Calculated properties

Si₀.₅Ge₀.₅(100)-(2×1) with its dimer atoms each bearing one Cl, etch step (*Si)GeCl3 + HCl(g) → *SiH + GeCl4(g) (HCl breaking the last Ge-Si back bond; once the site has reacted with 2 Cl2), initial bond lengths at one Ge site: Ge–Cl 2.17, 2.17, 2.17 Å, Ge–Si 2.52 Å, cell area 1.22 nm² / RPBE//r²SCAN+rVV10 (remark: r2SCAN+rVV10 missed its lab check on barriers; a barrierless path may exist; a higher saddle may lie on the way; includes the strain of a crowded layer; one random arrangement of the alloy; the saddle covers only a later part of the step; the saddle covers only part of the step) / reverse reaction barrier with the products still adsorbed: 2.47 eV
clean Re(0001), etch step CCl4(g) → CCl3 (on 2 Re) + Cl (on 3 Re), where the CCl3 is held only through its Cl, with no bond from its C to the surface (CCl4 breaking its C-Cl bond), 1.05 nm² supercell / rev-vdW-DF2//r²SCAN+rVV10 (remark: not checked against measurements; a far lower form of the product probably exists) / activation energy of the reverse reaction: 0.80 eV